Be on Pt's site at the coherent twin boundary on (111) in Pt (Fm-3m) was studied in r²SCAN (remark: not checked against measurements), where its segregation energy (on the site nearest the fault plane, negative if bound) equals 0.051 eV and its segregation energy (on the lowest site near the fault, negative if bound) equals -0.025 eV.
O on an interstitial site at the deformation-type I2 stacking fault on (0001) in Hf (P6₃/mmc, No. 194) was studied in r²SCAN (remark: not checked against measurements), where its segregation energy (on the lowest site in the fault, negative if bound) equals -0.032 eV.
niobium incorporated at one Si lattice site 2.7 Å beneath the IrSi(011) surface (Si-terminated) (unit cell with b < a < c) was studied in BEEF-vdW on rescaled rev-vdW-DF2 geometries (remark: the same calculation in rev-vdW-DF2 missed its lab check on pure metals; a whole plane shifted sideways, so it may depend on the slab's size; reference state: a whole plane shifted sideways, so it may depend on the slab's size), where its segregation energy (from the like site 4.5 Å deep, negative if this site is favored) equals -0.44 eV.